sodium yttrium titanium oxide NaYTiO4 (No. 57), (0 1 1) surface, outermost layer 2 O, subsurface Na2Y2Ti2O4, from the bulk band edges by r²SCAN => ionisation energy 5.3 eV
lithium hexafluorotantalate (LiTaF6) (No. 148), Ta-on-Li antisite defect (Ta_Li), under the most favorable growth conditions for the defect by r²SCAN with HSE06 band edges => E_form (E_F at midgap) -2.79 eV
wollastonite (calcium metasilicate) (No. 2), interstitial Si (Si_i) by r²SCAN with HSE06 band edges => 300 K emission peak width (FWHM) for capture of a CBM electron by the +4 charge state 0.78 eV
hafnium gallium nitride Hf3GaN (No. 63), (0 0 1) surface, outermost layer HfGa, subsurface Hf by r²SCAN => WF 4.0 eV
luzonite-type In3GaAs4 (P-43m), Nd on In's site, in the growth that favours it most by r²SCAN+rVV10 with HSE06 band edges => formation energy at the VBM for charge state +1 2.62 eV, formation energy at the VBM for charge state 0 2.13 eV
cesium hexachlorogermanate (Cs2GeCl6) (No. 225), Ga substituting for Ge (Ga_Ge) by r²SCAN+rVV10 with HSE06 band edges => E_ZPL (electron capture, initial charge 0) 2.23 eV, Franck–Condon relaxation energy on electron trapping by the 0 charge state 1.73 eV, average phonon energy for electron capture in charge state 0 27 meV, lower bound on the HR factor for electron capture at charge 0 63.7, classical activation energy for non-radiative electron capture by a centre of charge 0 0.04 eV
Cd2GeSiAs4 (I-4), (001) surface, ending in half a plane of As over CdGe, from the bulk band edges by HSE => conduction band minimum below the vacuum level 4.3 eV
BaAl4O7 (Pnma), Cl on O's site, site 8d at 0.11 0.61 0.65, in the growth that favours it most by r²SCAN with HSE06 band edges (remark: further charges may be stable) => formation energy at the VBM for charge state +1 -2.92 eV, formation energy at the VBM for charge state -1 8.50 eV
Ag2CdSnS4 (I-42m), Sr on Ag's site, in the growth that favours it most by r²SCAN+rVV10 with HSE06 band edges => E_form (E_F at midgap) 1.09 eV
Sr3In2P4 (Pnnm), V on In's site, in the growth that favours it most by r²SCAN+rVV10 with HSE06 band edges => E_form (E_F at midgap) 1.06 eV
CuMg2GaS4 (I-42m), Mg on Ga's site, in the growth that favours it most by r²SCAN with HSE06 band edges (remark: further charges may be stable) => formation energy at the VBM for charge state 0 1.01 eV, formation energy at the VBM for charge state -1 1.69 eV
ordered Mg0.75Hg0.25Te (No. 215), N substituting for Te (N_Te), under the most favorable growth conditions for the defect by r²SCAN+rVV10 with HSE06 band edges => E_form (E_F at midgap) 2.76 eV
zirconium iron telluride Zr6FeTe2 (No. 189), (21-30) surface, outermost layer Zr, subsurface Zr, Zr, Te and Fe and, on the other side, outermost layer Zr, subsurface Te, 2 Zr and Fe by r²SCAN => mean surface energy γ 1.29 J/m2, average tensile surface stress (τ_11 + τ_22)/2 0.5 N/m
Ag2GaBSe4 (No. 82), Ga-on-Ag antisite defect (Ga_Ag), site 2a: 0 0 0 by r²SCAN with HSE06 band edges (remark: further charges may be stable) => ZPL for capture of a valence-band hole (initial charge state +1) 1.04 eV, Franck–Condon relaxation energy on hole trapping by the +1 charge state 0.42 eV, ⟨ħω⟩ (h⁺ capture, initial q = +1) 26 meV, lower limit of the Huang-Rhys parameter for hole capture at q = +1 16.5, classical activation energy for non-radiative capture of a hole by the defect with charge +1 0.23 eV, E_em (radiative h⁺ capture, initial charge +1) 0.62 eV
rhombohedral Bi2Se3 (R-3m), Pb on Bi's site by r²SCAN+rVV10 with HSE06 band edges => (0/1-) CTL above the VBM 0.00 eV, (0/1-) CTL below the CBM 0.82 eV
(0 0 1)-oriented intermetallic HoCoGa surface (No. 62), outermost layer Ho, subsurface Ga by r²SCAN => mean of the two principal surface stresses (tension positive) 1.7 N/m
Ag2GaBS4 (No. 82), interstitial H atom (H_i) by HSE => (1+/1-) CTL above the VBM 1.44 eV, (1+/1-) CTL below the CBM 1.38 eV
(1 1 1)-oriented C15b ZrNi5 surface, outermost layer 3 Ni, subsurface Zr by r²SCAN => WF 4.8 eV
Sc5WRu6 (Cmmm), (001) surface, ending in half a plane of Sc over 3 Ru by r²SCAN => mean of the two principal surface stresses (tension positive) 1.8 N/m
(1 0 1)-oriented tetragonal triiron boride surface (No. 82), outermost layer 2 Fe, subsurface FeB by r²SCAN => WF 4.3 eV
Sc4RuCu2Ga (R-3m) by r²SCAN => shortest Sc–Ru bond length 2.72 angstrom, shortest Sc–Cu bond length 2.77 angstrom, shortest Sc–Ga bond length 2.85 angstrom
silver mercury gallium sulfide AgHg2GaS4 (No. 121), N substituting for S (N_S) by r²SCAN with HSE06 band edges => (3+/2+) CTL above the VBM 0.07 eV, (3+/2+) CTL below the CBM 1.12 eV, (0/1-) CTL above the VBM 0.50 eV, (0/1-) CTL below the CBM 0.69 eV
AgCuAl2Se4 (I-42m), Gd on Ag's site by HSE (remark: 4f levels left out) => (2+/0) CTL above the VBM 1.32 eV, (2+/0) CTL below the CBM 0.42 eV
cesium potassium iron fluoride Cs2KFeF6 (No. 225), (1 0 0) surface, outermost layer half a layer of Cs, subsurface F by r²SCAN+U => m_loc of the uppermost Fe sites 4.06 Bohr magnetons
bixbyite In2O3 (Ia-3), Ge on In's site next to Zn on In's site by r²SCAN => (1+/0) CTL above the VBM 0.19 eV
La5Bi3 (P63/mcm), (0001) surface, ending in half a plane of La over La3Bi3 by r²SCAN+rVV10 => mean of the two principal surface stresses (tension positive) 0.9 N/m
HfO2 (Pca21), F on O's site next to Sr on Hf's site by r²SCAN (remark: the host may rearrange around F_O–Sr_Hf(+1)) => E_bind for F_O• + Sr_Hf× -> (F_O-Sr_Hf)• (isolated defects minus complex) 0.52 eV
BaMo2O3(PO4)(P2O7) (No. 9) by r²SCAN+U => heat of formation -2.5 eV per atom
cesium uranium vanadium oxide CsUVO6 (No. 14), (0 0 1) surface, outermost layer O, subsurface V, from the bulk band edges by r²SCAN => conduction band minimum below the vacuum level 4.6 eV
YNb0.35Ta0.65O4 (No. 15), random solid solution by HSE => calculated fundamental gap including spin–orbit effects 5.34 eV, calculated smallest direct gap 5.62 eV, calculated bandgap bowing coefficient b 1.06 eV
(1 1 -2)-oriented ordered La3IrTe0.5Se1.5 surface (No. 12), outermost layer La6Ir2TeSe3, subsurface La6Ir2TeSe3 by r²SCAN+rVV10 => WF 3.0 eV
barium arsenide Ba3As14 (No. 14), (0 1 0) surface, outermost layer half a layer of BaAs2, subsurface As, As, As, Ba, As, 2 As, 2 As, As, Ba, As, As, As and BaAs2, from the bulk band edges by HSE => ionisation energy 4.1 eV